First-principles data

With optB88-vdW on rev-vdW-DF2 geometries, we obtain for an ordered monolayer of the phosphonic acid C8H19O3P (R-PO(OH)2 → RPO3H* + ½ H2, R = octyl) on bare Ru(10-10) (3.49 molecules per nm², 2 per cell) (remark: not checked against measurements) a reaction energy per molecule (from the uncoated surface and the gas, negative if favourable) of -3.27 eV. Calculations on an ordered monolayer of the phosphonic acid C12H27O3P (R-PO(OH)2 → RPO3* + H2, R = dodecyl) on bare Ir(111) (3.93 molecules per nm², 1 per cell) with BEEF-vdW on rev-vdW-DF2 geometries (remark: not checked against measurements; a thicker slab probably binds a little more strongly) yield a reaction energy per molecule (from the uncoated surface and the gas, negative if favourable) of -1.15 eV. Calculations on an ordered monolayer of the phosphonic acid C10H6F17O3P (R-PO(OH)2 → RPO3* + H2, R = 1H,1H,2H,2H-perfluorodecyl) on uncoated NiAl(110) substrate (surface density 2.89 molecules per nm², 1 in each cell) with BEEF-vdW on rev-vdW-DF2 geometries (remark: not checked against measurements) yield a reaction energy per molecule (from the uncoated surface and the gas, negative if favourable) of -2.73 eV and a work function of the uncoated surface of 4.91 eV. With BEEF-vdW on rev-vdW-DF2 geometries, we obtain for an ordered monolayer of the carboxylic acid C12H22O2 (R-COOH → RCOO* + H*, R = undec-10-enyl, H* on a surface anion) on bare monoclinic ZrO2(-111) (2.25 molecules per nm², 1 per cell) (remark: not checked against measurements) a reaction energy per molecule (from the uncoated surface and the gas, negative if favourable) of -2.56 eV. With r2SCAN+rVV10 on rev-vdW-DF2 geometries, we obtain for an ordered monolayer of the thiol C11H22S (R-SH → RS* + ½ H2, R = undec-10-enyl) on adsorbate-free Ni(111) surface (surface density 3.85 molecules per nm², 1 in each cell) (remark: not checked against measurements) a reaction energy per molecule (from the uncoated surface and the gas, negative if favourable) of -2.67 eV and a work function of the uncoated surface of 5.00 eV. With r2SCAN+rVV10 on rev-vdW-DF2 geometries, we obtain for an ordered monolayer of the alkyne C12H5F17 (Si-H* + R-C≡CH → Si-CH=CHR*, R = 1H,1H,2H,2H-perfluorodecyl) on Si(110) surface whose outermost atoms are each bonded to one terminal H (surface density 2.39 molecules per nm², 1 in each cell) (remark: not checked against measurements) a reaction energy per molecule (from the uncoated surface and the gas, negative if favourable) of -2.82 eV. With optB88-vdW on rev-vdW-DF2 geometries, we obtain for an ordered monolayer of the thiol C10H5F17S (R-SH → RS* + H*, R = 1H,1H,2H,2H-perfluorodecyl, H* on a surface anion) on clean alpha-Al$_2$O$_3$ (1$\bar{1}$02) (surface density 2.74 molecules per nm², 2 in each cell) (remark: not checked against measurements) a reaction energy per molecule (from the uncoated surface and the gas, negative if favourable) of -2.70 eV. Calculations on an ordered monolayer of the thiol C6HF5S (R-SH → RS* + ½ H2, R = pentafluorophenyl) on bare TiN(100) (3.74 molecules per nm², 2 per cell) with rev-vdW-DF2 (remark: not checked against measurements) yield a reaction energy per molecule (from the uncoated surface and the gas, negative if favourable) of -1.62 eV, a reaction energy per area (from the uncoated surface and the gas, negative if favourable) of -6.0 eV/nm² and a work function of the uncoated surface of 3.19 eV. Calculations on an ordered monolayer of the thiol C12H26S (R-SH → RS* + H*, R = dodecyl, H* on a surface anion) on bare hexagonal La$_2$O$_3$(0001) (surface density 4.99 molecules per nm², 2 in each cell) with BEEF-vdW on rev-vdW-DF2 geometries (remark: not checked against measurements; includes a rearrangement of the surface) yield a reaction energy per molecule (from the uncoated surface and the gas, negative if favourable) of -0.73 eV. With BEEF-vdW on rev-vdW-DF2 geometries, we obtain for an ordered monolayer of the sulfonic acid C6H6O3S (R-SO3H → RSO3* + ½ H2, R = phenyl) on adsorbate-free Al(111) surface (surface density 4.84 molecules per nm², 2 in each cell) (remark: not checked against measurements; a thicker slab binds a little more weakly) a reaction energy per molecule (from the uncoated surface and the gas, negative if favourable) of -1.85 eV. With BEEF-vdW on rev-vdW-DF2 geometries, we obtain for an ordered monolayer of the thiol C11H24OS (R-SH → RS* + ½ H2, R = 11-hydroxyundecyl) on adsorbate-free Pt(111) surface (surface density 4.28 molecules per nm², 2 in each cell) (remark: not checked against measurements) a reaction energy per molecule (from the uncoated surface and the gas, negative if favourable) of -1.88 eV and a work function of the uncoated surface of 5.92 eV. With r2SCAN+rVV10 on rev-vdW-DF2 geometries, we obtain for an ordered monolayer of the phosphonic acid C12H11O3P (R-PO(OH)2 → RPO3H* + H*, R = biphenyl-4-yl, H* on a surface anion) on bare rutile TiO$_2$(110) (surface density 5.23 molecules per nm², 2 in each cell) (remark: not checked against measurements; sensitive to the slab's thickness; not every molecule is bonded to the surface; protons moved, so the layer isn't quite the equation's product) a reaction energy per molecule (from the uncoated surface and the gas, negative if favourable) of -2.60 eV.